Calculated properties

Calculations on CaGeSeO$_6$ (#163) with r²SCAN yield a Bader volume averaged over Ca sites of 12.2 Å^3, a Bader volume averaged over Ge sites of 6.1 Å^3, a Bader volume averaged over Se sites of 6.2 Å^3 and a Bader volume averaged over O sites of 13.3 Å^3.
With r²SCAN, we obtain for gadolinium digermanate (Gd$_2$Ge$_2$O$_7$) (#92) a 4p orbital population per Ge atom (occupied states) of 1.0, a centroid of the occupied Ge 4p PDOS (E$_{VBM}$ = 0) of -3.52 eV, a 2p orbital population per O atom (occupied states) of 5.0 and a centroid of the occupied O 2p PDOS (E$_{VBM}$ = 0) of -1.81 eV.
With r2SCAN+rVV10, we obtain for dipotassium hexabromoosmate (K$_2$OsBr$_6$) (#139) a net magnetic moment μ of 0.00 μB/atom.
With r2SCAN+rVV10, we obtain for Al$_2$Sr$_2$Br (#166) an optical absorption per unit volume of a small spherical particle in water between 400 and 700 nm of 20 μm²/μm³ and an optical absorption per unit volume of a small spherical particle in water between 700 and 1350 nm of 3.8 μm²/μm³.